First-principles data

Compound; Space group; Case; Functional; Calculated minimum direct energy gap [eV]
trigonal ScInAlN3; P3m1, no. 156; (0001) plane strained biaxially by +2%; GW (G₀W₀@PBE); 3.147